crystal & space group & theory & remark & alloy formation enthalpy from the Cc parent compounds InAl2P3 and InGa2P3 [meV per atom] \\
\hline
Ga3AlIn2P6 & No. 1 & HSE06 & doubtful: it includes the strain energy of another functional's geometry & 0.790 \\